## MgCd3SeTe3 (R3m), +3.6% shear strain between [11-20] and [0001]
DFT (LDA) results
calculated band-gap energy: 0.54 eV

## orthorhombic Hf2ZrNb6Mo3 (Cmmm)
DFT (r2SCAN) results
calculated band-gap energy: 0.00 eV

## rhombohedral NbW2B6 (R-3m)
HISS results
calculated band-gap energy: 0.00 eV

## tetragonal Pd4Te (P-42_1c)
DFT (r2SCAN) results
calculated band-gap energy: 0.00 eV

## ferroelectric LiTaO3 (R3c), +4.5% biaxial strain in the (0001) plane
DD-r2SCANH results
calculated band-gap energy: 5.73 eV
experiment: unstrained LiTaO3 (R3c): band gap = 4.7 eV

## tetragonal ScNb2Mn3 (P4/mmm)
HSE12s results
calculated band-gap energy: 0.00 eV

## cadmium tin phosphide chalcopyrite, +2.25% [001]/[100] shear strain
DFT (LDA) results
calculated band-gap energy: 0.15 eV
experiment: unstrained CdSnP2 (chalcopyrite, I-42d): band gap = 1.17 eV (direct, lowest interband transition A)

## trigonal K3LuNb2O8 (P-3m1)
DD-r2SCANH results
calculated band-gap energy: 7.78 eV